Relaxed structures from a DFT study of P on C's site at the C core of the 30° Shockley partial in SiC (F-43m)

They can include metastable forms and reference structures, such as a clean host or a free molecule. Learned potentials proposed many of the starting structures, and made any amorphous part.

The defect in the dipole's cell (C287PSi288, charge +1), relaxed in r2SCAN:
576
Lattice="16.4965 -15.1155 0.7512 15.6266 15.1155 -0.6638 0 0 12.3218" pbc="T T T"
C 9.607 7.233 -0.273
Si 20.334 5.331 -0.167
C 20.306 7.207 -0.172
Si 22.067 7.815 -0.227
Si 11.403 7.856 -0.189
C 11.422 9.749 -0.168
C 16.855 2.196 -0.055
Si 13.286 2.841 -0.093
Si 18.618 2.826 -0.08
C 13.228 4.72 -0.143
C 18.568 4.708 -0.124
Si 15.007 5.343 -0.122
C 14.987 7.227 -0.132
Si 16.764 7.851 -0.128
C 16.768 9.737 -0.103
Si 13.216 10.371 -0.107
Si 18.54 10.362 -0.122
C 18.557 12.249 -0.07
Si 11.704 0.345 0.038
Si 16.943 0.312 0.03
C 13.264 12.261 -0.036
Si 15.059 12.898 -0.017
C 10.003 -0.303 0.113
Si 20.636 -2.188 0.179
Si 10.229 -2.139 0.21
C 22.52 -5.332 0.317
C 24.321 -2.76 0.333
Si 8.252 -5.092 0.36
Si 24.314 -4.68 0.387
P 8.285 -3.007 0.368
C 6.429 -5.434 0.453
Si 4.682 -2.22 0.55
Si 26.148 -2.175 0.653
C 4.731 -0.326 0.659
Si 3.037 0.326 0.746
C 31.681 -0.322 0.845
Si 29.926 0.317 0.897
C 3.233 2.215 0.915
C 26.304 -0.287 0.955
Si 5.05 2.837 0.975
Si 26.525 2.887 1.137
C 5.096 4.723 1.058
C 26.548 4.759 1.17
Si 6.903 5.327 1.189
Si 8.708 7.876 1.241
C 7.355 -0.469 1.275
C 8.786 2.154 1.317
C 24.753 2.344 1.258
C 10.525 4.708 1.328
Si 22.995 5.373 1.289
C 22.983 7.244 1.297
Si 10.57 2.822 1.384
Si 21.273 2.84 1.402
C 15.904 4.712 1.427
C 21.235 4.723 1.365
Si 12.316 5.34 1.381
Si 17.677 5.337 1.417
C 12.303 7.228 1.365
C 17.654 7.222 1.408
Si 19.425 7.844 1.381
Si 14.091 7.853 1.405
C 14.103 9.742 1.432
C 19.424 9.729 1.4
Si 15.886 10.369 1.448
C 23.088 -0.311 1.491
C 14.185 2.199 1.472
C 19.517 2.203 1.465
Si 15.957 2.828 1.473
C 15.925 12.259 1.51
Si 17.706 12.896 1.5
C 12.536 -0.32 1.619
C 17.848 -0.318 1.583
Si 9.005 0.288 1.577
Si 14.294 0.316 1.583
Si 19.604 0.319 1.551
Si 24.728 0.525 1.593
C 14.402 -12.903 1.693
Si 16.183 -12.271 1.673
C 16.231 -10.381 1.731
Si 18.017 -9.752 1.743
Si 16.226 -4.719 1.738
C 16.18 -2.833 1.689
Si 12.656 -2.205 1.725
Si 17.95 -2.202 1.684
Si 12.693 -9.741 1.78
C 12.693 -7.858 1.797
C 18.032 -7.862 1.765
Si 14.469 -7.233 1.765
Si 19.82 -7.235 1.8
C 14.449 -5.347 1.753
C 19.812 -5.345 1.78
Si 10.904 -4.742 1.815
Si 21.599 -4.711 1.829
C 10.9 -2.846 1.8
C 21.558 -2.822 1.764
Si 23.335 -2.16 1.785
C 23.415 -7.882 1.918
Si 9.15 -7.294 1.917
C 9.143 -5.426 1.936
C 25.219 -5.329 1.964
Si 5.563 -4.771 2.02
Si 7.23 -2.201 2.04
Si 27.024 -4.726 2.112
C 5.529 -2.888 2.066
Si 5.773 0.31 2.119
C 27.064 -2.834 2.188
Si 28.88 -2.217 2.263
C 2.186 -0.324 2.279
Si 0.436 0.317 2.328
C 29.03 -0.323 2.416
Si 27.297 0.321 2.504
C 5.981 2.171 2.507
C 27.38 2.221 2.647
Si 25.667 5.368 2.738
Si 7.815 2.755 2.781
Si 23.892 2.941 2.827
C 7.812 4.669 2.766
C 23.879 4.794 2.817
Si 9.606 5.326 2.841
C 9.607 7.231 2.808
C 22.165 2.222 2.942
C 13.219 4.708 2.938
Si 20.342 5.345 2.914
C 14.985 7.223 2.948
C 20.323 7.229 2.908
Si 11.402 7.856 2.892
Si 22.092 7.859 2.854
C 11.418 9.751 2.913
Si 22.225 0.33 3.042
C 11.484 2.187 2.965
C 16.859 2.199 3.024
Si 13.27 2.823 2.991
Si 18.622 2.831 3
C 18.575 4.715 2.956
Si 15.002 5.336 2.959
Si 16.764 7.85 2.953
C 16.771 9.739 2.978
Si 13.212 10.371 2.975
Si 18.547 10.365 2.961
C 13.255 12.263 3.047
C 18.574 12.258 3.019
C 15.198 -0.319 3.129
C 20.488 -0.31 3.119
Si 11.593 0.309 3.133
Si 16.952 0.314 3.11
Si 15.049 12.897 3.066
C 17.058 -12.903 3.202
Si 18.851 -12.27 3.214
C 18.858 -2.832 3.249
Si 15.29 -2.204 3.222
C 9.792 -0.338 3.214
Si 13.529 -12.268 3.253
C 13.569 -10.377 3.304
C 18.905 -10.381 3.284
Si 20.699 -9.756 3.34
Si 15.348 -9.75 3.281
C 15.356 -7.861 3.302
Si 17.138 -7.234 3.302
C 11.791 -5.359 3.342
C 17.123 -5.346 3.288
Si 13.563 -4.726 3.297
Si 18.905 -4.718 3.304
C 13.533 -2.841 3.257
Si 9.951 -2.208 3.322
Si 20.632 -2.194 3.265
C 10.043 -7.886 3.423
C 20.721 -7.862 3.355
Si 11.809 -7.242 3.352
Si 22.516 -7.235 3.431
C 22.522 -5.328 3.397
C 24.331 -2.75 3.41
C 6.453 -5.375 3.536
Si 8.211 -4.746 3.464
Si 24.318 -4.676 3.466
C 8.178 -2.81 3.506
Si 4.721 -2.237 3.651
Si 26.178 -2.187 3.73
C 4.94 -0.345 3.718
Si 3.134 0.311 3.811
C 31.653 -0.323 3.931
C 26.42 -0.32 4.047
Si 29.904 0.317 3.988
Si 24.775 0.524 3.958
C 3.257 2.202 3.99
Si 5.066 2.82 4.052
C 5.102 4.714 4.132
Si 26.541 2.894 4.224
C 24.783 2.339 4.344
C 26.556 4.762 4.255
Si 6.904 5.324 4.266
Si 8.707 7.876 4.32
C 8.749 2.129 4.416
C 10.516 4.694 4.41
C 21.235 4.729 4.446
Si 22.994 5.386 4.374
C 12.3 7.222 4.444
C 22.984 7.255 4.376
C 14.184 2.195 4.549
C 19.514 2.205 4.546
Si 10.552 2.8 4.471
Si 21.269 2.845 4.485
C 15.904 4.71 4.506
Si 12.31 5.331 4.462
Si 17.678 5.338 4.496
C 17.656 7.222 4.488
Si 14.089 7.849 4.485
Si 19.428 7.846 4.461
C 14.102 9.739 4.511
C 19.424 9.728 4.484
Si 15.885 10.368 4.528
C 23.198 -0.274 4.596
Si 14.289 0.311 4.644
Si 19.593 0.32 4.641
Si 15.955 2.826 4.552
C 15.923 12.258 4.587
Si 17.702 12.896 4.576
C 12.534 -0.328 4.666
C 17.841 -0.317 4.668
C 14.395 -12.903 4.775
Si 16.178 -12.27 4.754
C 16.23 -10.38 4.812
Si 18.015 -9.749 4.824
C 18.033 -7.86 4.845
Si 14.471 -7.233 4.848
C 14.451 -5.348 4.837
Si 16.226 -4.719 4.821
C 10.86 -2.858 4.834
C 16.181 -2.834 4.774
C 21.576 -2.809 4.843
Si 12.618 -2.212 4.775
Si 17.948 -2.202 4.768
Si 8.927 0.268 4.825
Si 12.697 -9.739 4.862
C 12.697 -7.857 4.881
Si 19.821 -7.232 4.881
C 19.816 -5.34 4.861
Si 10.893 -4.74 4.883
Si 21.605 -4.703 4.909
Si 23.365 -2.141 4.873
C 23.415 -7.884 4.997
Si 9.138 -7.258 4.961
C 9.128 -5.387 4.956
C 25.217 -5.329 5.044
Si 5.565 -4.769 5.106
Si 7.327 -2.293 5.134
Si 27.021 -4.727 5.197
C 5.566 -2.899 5.157
C 27.058 -2.835 5.281
C 2.196 -0.323 5.324
Si 28.872 -2.211 5.351
Si 0.443 0.317 5.385
Si 5.714 0.298 5.372
C 29.005 -0.318 5.519
Si 27.25 0.332 5.605
C 5.953 2.182 5.604
C 7.335 -0.484 5.685
C 27.381 2.224 5.733
C 7.806 4.675 5.848
Si 25.66 5.38 5.811
Si 7.795 2.765 5.87
Si 23.898 2.903 5.894
C 23.882 4.777 5.891
Si 9.604 5.325 5.921
C 9.606 7.23 5.887
Si 22.09 7.856 5.934
C 11.499 2.186 6.043
C 22.162 2.225 6.016
C 13.222 4.71 6.018
C 18.573 4.714 6.037
Si 15.003 5.337 6.039
Si 20.341 5.344 5.994
C 14.985 7.223 6.029
C 20.321 7.225 5.989
Si 16.764 7.849 6.033
Si 11.402 7.854 5.972
C 11.42 9.747 5.993
Si 18.54 10.361 6.039
Si 22.26 0.342 6.104
C 16.855 2.197 6.105
Si 13.274 2.826 6.068
Si 18.619 2.83 6.081
C 16.767 9.735 6.058
Si 13.214 10.37 6.054
C 18.557 12.247 6.092
C 13.26 12.26 6.124
Si 15.054 12.898 6.144
C 15.177 -0.319 6.21
C 20.505 -0.303 6.182
Si 11.669 0.302 6.2
Si 16.94 0.312 6.191
C 17.061 -12.904 6.277
Si 13.528 -12.269 6.337
Si 18.856 -12.272 6.29
C 13.506 -2.836 6.326
C 18.863 -2.829 6.327
Si 15.273 -2.204 6.297
Si 20.637 -2.187 6.34
C 9.974 -0.362 6.274
C 13.571 -10.378 6.385
C 18.906 -10.382 6.359
Si 15.349 -9.75 6.363
Si 20.701 -9.762 6.416
C 15.359 -7.862 6.382
C 20.721 -7.866 6.434
Si 11.802 -7.235 6.43
Si 17.139 -7.234 6.383
C 11.779 -5.352 6.421
C 17.126 -5.346 6.368
Si 13.552 -4.722 6.374
Si 18.907 -4.717 6.384
Si 9.99 -2.251 6.388
C 10.027 -7.857 6.49
Si 22.515 -7.239 6.51
C 22.52 -5.332 6.478
Si 8.252 -4.821 6.527
Si 24.314 -4.681 6.548
C 8.274 -3 6.524
C 24.321 -2.761 6.494
C 6.462 -5.392 6.615
Si 4.689 -2.232 6.712
Si 26.148 -2.175 6.814
C 4.729 -0.335 6.821
Si 3.041 0.322 6.907
C 31.68 -0.322 7.006
C 26.304 -0.288 7.116
Si 29.925 0.317 7.058
C 3.234 2.212 7.076
Si 5.054 2.826 7.136
C 5.097 4.716 7.219
Si 26.526 2.886 7.296
C 26.55 4.756 7.326
Si 6.902 5.324 7.349
C 7.365 -0.497 7.42
C 24.754 2.344 7.417
Si 22.996 5.383 7.447
Si 8.707 7.875 7.401
C 8.784 2.147 7.477
Si 10.566 2.814 7.543
C 10.524 4.703 7.488
C 21.237 4.728 7.526
Si 12.313 5.336 7.541
C 12.302 7.225 7.525
C 22.985 7.254 7.456
Si 19.429 7.848 7.54
C 14.182 2.196 7.632
C 19.518 2.205 7.625
Si 15.954 2.826 7.633
Si 21.273 2.843 7.562
C 15.903 4.711 7.587
Si 17.677 5.338 7.577
C 17.656 7.223 7.568
Si 14.089 7.851 7.566
C 14.101 9.74 7.593
C 19.426 9.73 7.561
Si 15.884 10.368 7.608
C 17.848 -0.317 7.743
C 23.089 -0.311 7.651
Si 9 0.275 7.728
Si 14.285 0.312 7.742
Si 19.604 0.32 7.711
C 15.92 12.258 7.669
Si 17.698 12.895 7.653
Si 16.183 -12.271 7.834
C 16.182 -2.834 7.845
Si 17.95 -2.202 7.843
C 12.527 -0.324 7.778
Si 24.729 0.525 7.752
C 14.402 -12.903 7.854
C 16.232 -10.381 7.893
Si 18.017 -9.753 7.904
Si 12.694 -9.742 7.939
C 18.033 -7.863 7.926
Si 14.47 -7.233 7.925
C 14.451 -5.349 7.911
C 19.812 -5.345 7.942
Si 16.226 -4.719 7.898
C 10.859 -2.853 7.937
C 21.559 -2.822 7.925
Si 12.618 -2.208 7.862
Si 23.335 -2.159 7.946
C 12.695 -7.859 7.956
Si 19.82 -7.236 7.961
Si 10.892 -4.737 7.974
Si 21.599 -4.711 7.99
Si 7.35 -2.302 7.975
C 23.414 -7.884 8.079
Si 9.139 -7.257 8.054
C 9.128 -5.383 8.068
C 25.219 -5.33 8.124
Si 5.568 -4.765 8.168
C 5.579 -2.891 8.198
Si 27.023 -4.727 8.273
C 27.063 -2.834 8.349
Si 5.791 0.281 8.274
Si 28.879 -2.217 8.424
C 2.184 -0.326 8.439
Si 0.436 0.317 8.489
C 29.029 -0.323 8.577
Si 27.296 0.321 8.665
C 5.987 2.157 8.668
C 27.38 2.221 8.807
Si 7.815 2.752 8.938
C 7.812 4.667 8.926
Si 25.667 5.367 8.886
Si 23.892 2.941 8.985
C 23.879 4.794 8.975
Si 9.606 5.325 9
C 9.607 7.23 8.968
Si 22.093 7.86 9.011
C 11.485 2.188 9.126
C 22.165 2.222 9.101
C 13.22 4.709 9.099
C 18.575 4.715 9.116
Si 15.003 5.337 9.119
Si 20.343 5.345 9.073
C 14.985 7.223 9.109
C 20.323 7.229 9.069
Si 16.764 7.85 9.112
Si 11.402 7.856 9.052
C 16.771 9.738 9.137
C 11.418 9.751 9.074
Si 13.212 10.371 9.136
Si 18.546 10.363 9.116
Si 22.225 0.33 9.202
C 16.859 2.199 9.184
Si 13.27 2.824 9.15
Si 18.622 2.831 9.16
C 13.254 12.263 9.208
C 18.571 12.256 9.162
Si 15.048 12.897 9.226
C 15.198 -0.318 9.286
C 20.488 -0.31 9.279
Si 11.594 0.311 9.291
Si 16.952 0.314 9.269
C 17.058 -12.903 9.363
Si 13.529 -12.268 9.414
Si 18.852 -12.271 9.374
C 18.905 -10.382 9.445
Si 15.348 -9.75 9.442
C 17.123 -5.346 9.448
C 13.531 -2.84 9.393
C 18.857 -2.831 9.409
Si 15.289 -2.203 9.371
Si 20.632 -2.194 9.425
C 9.795 -0.336 9.376
C 13.569 -10.377 9.464
Si 20.7 -9.758 9.499
C 15.356 -7.861 9.462
C 20.721 -7.862 9.515
Si 11.81 -7.243 9.506
Si 17.138 -7.234 9.462
C 11.791 -5.36 9.498
Si 13.562 -4.725 9.45
Si 18.905 -4.718 9.464
Si 9.952 -2.207 9.46
C 10.043 -7.887 9.556
Si 22.516 -7.236 9.591
C 22.522 -5.328 9.558
Si 8.213 -4.747 9.603
Si 24.317 -4.677 9.627
C 8.18 -2.814 9.569
C 24.331 -2.75 9.571
C 6.454 -5.375 9.695
Si 4.717 -2.241 9.766
Si 26.178 -2.187 9.892
C 4.942 -0.348 9.876
Si 3.135 0.309 9.968
C 31.652 -0.323 10.092
Si 29.904 0.317 10.149
Si 24.775 0.524 10.118
C 3.258 2.201 10.15
C 26.42 -0.32 10.208
Si 5.067 2.821 10.206
C 5.102 4.715 10.291
Si 26.54 2.895 10.383
C 26.554 4.764 10.41
Si 6.905 5.324 10.425
C 24.783 2.338 10.503
Si 22.993 5.377 10.533
C 22.983 7.246 10.535
Si 8.707 7.876 10.481
C 8.753 2.137 10.577
Si 10.558 2.809 10.629
Si 21.269 2.841 10.645
C 10.518 4.699 10.571
C 21.233 4.724 10.606
Si 12.313 5.335 10.622
C 12.301 7.225 10.605
C 17.654 7.222 10.648
Si 19.425 7.843 10.619
Si 14.09 7.851 10.646
C 19.422 9.727 10.644
C 14.188 2.2 10.71
C 19.513 2.204 10.706
Si 15.959 2.828 10.712
C 15.905 4.712 10.667
Si 17.677 5.337 10.656
C 14.103 9.741 10.672
Si 15.886 10.368 10.687
C 15.926 12.259 10.745
Si 17.706 12.897 10.73
C 12.544 -0.319 10.825
C 17.84 -0.318 10.828
C 23.198 -0.274 10.757
Si 14.298 0.317 10.803
Si 19.592 0.319 10.801
C 14.394 -12.902 10.936
Si 16.178 -12.269 10.914
C 16.178 -2.833 10.93
Si 12.656 -2.206 10.914
Si 17.947 -2.202 10.927
C 16.229 -10.38 10.973
Si 12.696 -9.739 11.021
Si 18.015 -9.749 10.984
C 12.694 -7.856 11.04
C 18.032 -7.859 11.006
Si 14.47 -7.232 11.008
Si 19.821 -7.232 11.041
C 14.449 -5.346 10.995
C 19.815 -5.34 11.022
Si 10.905 -4.747 11.04
Si 16.225 -4.719 10.98
C 10.903 -2.853 10.965
C 21.575 -2.809 11.004
Si 23.364 -2.141 11.034
Si 8.939 0.285 10.975
Si 9.151 -7.298 11.095
C 9.145 -5.432 11.083
Si 21.605 -4.703 11.07
Si 7.21 -2.193 11.073
C 23.415 -7.883 11.158
C 25.218 -5.329 11.205
Si 5.561 -4.775 11.253
C 5.523 -2.899 11.293
Si 27.022 -4.727 11.358
C 27.059 -2.835 11.443
Si 28.873 -2.211 11.513
C 2.198 -0.323 11.484
Si 0.444 0.317 11.545
Si 5.703 0.322 11.531
C 29.005 -0.317 11.68
C 7.332 -0.458 11.831
Si 27.25 0.333 11.766
C 5.95 2.195 11.766
C 27.379 2.227 11.894
Si 7.796 2.772 12.031
C 7.807 4.679 12.009
Si 25.66 5.373 11.972
Si 23.897 2.899 12.055
C 23.882 4.772 12.052
Si 9.605 5.329 12.082
C 11.514 2.212 12.204
C 22.161 2.223 12.177
C 20.505 -0.305 12.343
Si 22.259 0.34 12.265
C 17.061 -12.904 12.437
Si 18.856 -12.271 12.449
C 15.181 -0.318 12.371
Si 13.528 -12.268 12.498
C 13.569 -10.377 12.546
C 18.906 -10.382 12.519
Si 15.348 -9.75 12.523
C 15.357 -7.861 12.543
Si 17.138 -7.233 12.543
C 17.124 -5.345 12.528
Si 13.558 -4.721 12.535
Si 18.906 -4.717 12.545
C 13.513 -2.833 12.487
C 18.861 -2.83 12.488
Si 15.28 -2.202 12.458
Si 20.701 -9.76 12.575
C 20.721 -7.865 12.594
Si 11.803 -7.239 12.591
C 11.781 -5.352 12.582
C 10.027 -7.865 12.65
Si 22.516 -7.238 12.671
